DFT results

PBE predicts that CoNi<sub>2</sub>B<sub>3</sub> (space group Amm2, orthorhombic) has a lattice parameter along the a axis of 8.964 Å, a unit cell dimension b of 2.931 Å, a c-axis lattice parameter of 7.296 Å, a density ρ of 7.234 g/cc, a ⟨d<sub>NN</sub>⟩ of 1.942 Å and a shortest Co–neighbor distance in the first coordination shell of 2.103 Å.
In experiments on unstrained Ni2Si (Pnma), the band gap is 0 eV (metallic, no gap). PBE gives dinickel silicide (Ni<sub>2</sub>Si) (space group I4/mmm, tetragonal) (on the lattice of Pt2Si) a calculated electronic band gap of 0.00 eV.